Simulation summary

formula  space group  case  theory  highest power factor over relaxation time (with a coefficient of at least 100 microvolt per K, 300 K) [×10¹⁰ W/(m K² s)]  highest power factor over relaxation time (with a coefficient of at least 100 microvolt per K, 600 K) [×10¹⁰ W/(m K² s)]  highest power factor over relaxation time (with a coefficient of at least 100 microvolt per K, 900 K) [×10¹⁰ W/(m K² s)]
SrInAlTe4  No. 125  n-type conduction  HSE06 with spin–orbit coupling  2.4  11  29